Calculations on a Zn monovacancy (V_Zn) in O3 Se1 Zn1 [Pnma, no. 62] with r2SCAN with HSE06 band edges yield a (-/2-) level relative to the valence band maximum of 1.39 eV and a (-/2-) level's depth below the conduction band minimum of 3.79 eV.
With r2SCAN+rVV10 with HSE06 band edges, we obtain for interstitial La in rock-salt LaP [Fm-3m] (remark: further charges may be stable) a (3+/2+) level relative to the valence band maximum of 0.12 eV, a (3+/2+) level's depth below the conduction band minimum of 0.01 eV, a (2+/+) level relative to the valence band maximum of 0.12 eV, a (2+/+) level's depth below the conduction band minimum of 0.00 eV, a (+/0) level relative to the valence band maximum of 0.12 eV and a (+/0) level's depth below the conduction band minimum of 0.00 eV.
Calculations on a native O interstitial (O_i) in cuspidine-type Pr4Ga2O9 with r2SCAN with HSE06 band edges (remark: 4f levels left out) yield a (2+/+) level relative to the valence band maximum of 0.72 eV, a (2+/+) level's depth below the conduction band minimum of 4.43 eV, a (+/0) level relative to the valence band maximum of 0.94 eV, a (+/0) level's depth below the conduction band minimum of 4.21 eV, a (0/2-) level relative to the valence band maximum of 2.17 eV and a (0/2-) level's depth below the conduction band minimum of 2.98 eV.
Calculations on a Sb monovacancy (V_Sb) in O6 Sb2 W1 [P-1, no. 2] (site 2i at 0.42 0.37 0.33) with DFT-HSE06 yield a (+/-) level relative to the valence band maximum of 1.04 eV, a (+/-) level's depth below the conduction band minimum of 1.40 eV, a (-/3-) level relative to the valence band maximum of 1.31 eV and a (-/3-) level's depth below the conduction band minimum of 1.13 eV.